## Mg2ScSr (P4/mmm, No. 123)
r2SCAN meta-GGA results
ε2 at 0.5 eV excluding the intraband (Drude) term: 57
ε2 at 0.75 eV excluding the intraband (Drude) term: 35
ε2 at 1 eV excluding the intraband (Drude) term: 22
ε2 at 1.25 eV excluding the intraband (Drude) term: 17
ε2 at 1.5 eV excluding the intraband (Drude) term: 13
ε2 at 2 eV excluding the intraband (Drude) term: 11

## CrBa2F6 (Cmce, No. 64)
r2SCAN+U results
Ba 5p PDOS per atom integrated over occupied states: 5.9
barium 5p band centre (filled states only, valence band top at zero): -12.94 eV
Cr 3d PDOS per atom integrated over occupied states: 4.3
chromium 3d band centre (filled states only, valence band top at zero): -1.83 eV
F 2p PDOS per atom integrated over occupied states: 5.7
fluorine 2p band centre (filled states only, valence band top at zero): -5.69 eV

## MgZnSe2 (Pmc21)
r2SCAN+rVV10 shifted to the HSE06 gap results
refractive index na at 589 nm: 2.38
n (E ∥ b, λ = 589 nm): 2.36
refractive index for 589 nm light polarised parallel to the c-axis: 2.38

## Na3Cs2Cl5 (Immm, No. 71)
HSE06 hybrid DFT results
theoretical smallest direct band-gap energy Eg,dir: 5.78 eV
theoretical Eg (with SOC): 5.75 eV